DFT results

Calculations on Fr2SbCl5 in I4mm, tetragonal with r²SCAN+rVV10 shifted to the HSE06 gap yield a RI at 589 nm (polarization ⊥ c) of 1.90 and an index of refraction for c-polarized light (589 nm) of 1.77.

Calculations on Ir(SO4)2 in C2/m with r²SCAN+rVV10 shifted to the HSE06 gap yield a refractive index n (λ → ∞) of 1.98, an optical dielectric constant of 3.93, a n(589 nm) of 2.27, a birefringence Δn at long wavelengths of 0.501, a birefringence at 589 nm of 1.019 and a lowest photon energy with direct absorption coefficient α_dir ≥ 1 μm⁻¹ of 2.17 eV.

Calculations on Ba12Pd5Au in C2/m with r²SCAN+rVV10 yield a maximum ρλ over the transport axes of 53.3 ×10⁻¹⁶ Ω m².

Calculations on Sr7Sn3N2 in Cmmm, orthorhombic with r2SCAN meta-GGA yield an imaginary part of the interband dielectric function at 3 eV of 11 and an imaginary part of the interband dielectric function at 5 eV of 4.9.

Calculations on BaCuAl2 in Cmcm, orthorhombic with r2SCAN meta-GGA yield an ε′(633 nm) of 1.7 and an imaginary part of the dielectric function at 633 nm of 17.

With r2SCAN meta-GGA, we obtain for Sr3Mg2Ag7 in R-3m, rhombohedral an ε′(633 nm) of -14 and an imaginary part of the dielectric function at 633 nm of 6.6.

Calculations on Sr2IrGe2 in C2/m, monoclinic with r2SCAN meta-GGA yield an average interband ε₂ between 800 and 2500 nm of 21.

Calculations on filled skutterudite PrOs4P12 with r2SCAN meta-GGA yield an average QTAIM charge of Pr of 1.80 e, an average QTAIM charge of Os of 0.02 e and an average QTAIM charge of P of -0.16 e.

Calculations on Ba4Mg3Ag in P4/mmm, tetragonal with r2SCAN meta-GGA yield a Ba 5p orbital occupancy per atom of 6.0, an EF-referenced center of mass of the occupied Ba 5p partial DOS of -14.26 eV, an Ag 4d orbital occupancy per atom of 9.9 and an EF-referenced center of mass of the occupied Ag 4d partial DOS of -4.66 eV.

Calculations on C10H12ClNO3 in P21, monoclinic with r²SCAN+rVV10 yield a shear modulus of 7.0 GPa, an elastic modulus of 18.2 GPa, a Poisson's ratio ν of 0.30, a theoretical density of 1.56 g/cc, a bulk modulus of 13.9 GPa and a Ranganathan–Ostoja-Starzewski anisotropy index of 2.9.

With r2SCAN meta-GGA, we obtain for Rb5IO6 in C2/m, monoclinic an electron band mass of 0.48 m0.

With r²SCAN+rVV10, we obtain for RbBaInBr6 in P-31c, trigonal a mean Bader atomic volume of rubidium of 29.4 Å3, a mean Bader atomic volume of barium of 29.4 Å3, a mean Bader atomic volume of indium of 15.1 Å3 and a mean Bader atomic volume of bromine of 43.4 Å3.

With r²SCAN shifted to the HSE06 gap, we obtain for brannerite-type CuV2O6 in C2/m, monoclinic a b-axis refractive index at 589 nm of 2.30, a refractive index at 589 nm nearly normal to the ab plane of 2.36 and a RI at 589 nm (vibration direction 4° from a) of 2.56.

With r2SCAN meta-GGA, we obtain for AgTi3S6 in P-31c, trigonal a Vzz(Ag) of -1.70 ×10²¹ V/m², a η of the EFG at Ag of 0.00, a Vzz(S) of 2.61 ×10²¹ V/m², a η of the EFG at S of 0.28, an abs(CQ) for S of 4.37 MHz and a S NQR frequency ν_NQR (highest line) of 2.22 MHz.

With r2SCAN meta-GGA, we obtain for AgCuF3 in P-1 a shear modulus of 19.5 GPa, an elastic modulus of 53.7 GPa, a Poisson's ratio ν of 0.38, a theoretical density of 6.11 g/cc, a bulk modulus of 72.9 GPa and a Ranganathan–Ostoja-Starzewski anisotropy index of 0.36.

Calculations on C13H9CoN5O5 in C2/c, monoclinic with r²SCAN+rVV10 yield a T_MFA of 3.3 K, a Weiss temperature of 3.3 K and a magnon band width of 1.2 meV.

With HSE06 hybrid DFT, we obtain for La4SnBi2Te in I-4m2 a bandgap calculated with spin–orbit coupling (SOC) of 0.00 eV.

Calculations on Mg14GaSb in Amm2, orthorhombic with r2SCAN meta-GGA yield a C44 of 18.9 GPa, a C55 of 14.9 GPa and a C66 of 14.6 GPa.

Calculations on SrPt3O6 in Cmmm with r2SCAN meta-GGA yield a bulk modulus divided by modulus of rigidity of 3.09, a longitudinal sound velocity of 5.28 km/s, a transverse sound velocity of 2.51 km/s, a Debye velocity of 2.83 km/s, a Debye temperature TD of 364 K and a minimum lattice thermal conductivity κ_min of 1.1 W/m·K.

With r2SCAN meta-GGA, we obtain for Mg8PtBi2 in C2/m, monoclinic a DOS at the Fermi level of 0.27 per eV per atom.

With r2SCAN meta-GGA, we obtain for Ta2CuGa3 in P63/mmc, hexagonal an unscreened plasma frequency of 2.62 eV, a r.m.s. Fermi speed of 4.63 ×10⁵ m/s, an electrical resistivity times electron MFP of 35.1 ×10⁻¹⁶ Ω m², a lowest plasma frequency ωp of 2.28 eV, a largest principal plasma frequency of 3.19 eV and a product of resistivity and electron mean free path along the most favourable axis of 25.0 ×10⁻¹⁶ Ω m².

With HSE06 hybrid DFT, we obtain for CaWF5 in C2/c a calculated Eg of 3.3 eV.

With r2SCAN meta-GGA, we obtain for Ta3V3Rh2 in Pmm2 a Ta 5d partial density of states at the Fermi level per eV per Ta atom of 0.35, a V 3d partial density of states at the Fermi level per eV per V atom of 0.72 and a Rh 4d partial density of states at the Fermi level per eV per Rh atom of 0.28.

With r2SCAN meta-GGA, we obtain for Y2IrAs in Amm2, orthorhombic an ε′(633 nm) of 14 and an imaginary part of the dielectric function at 633 nm of 13.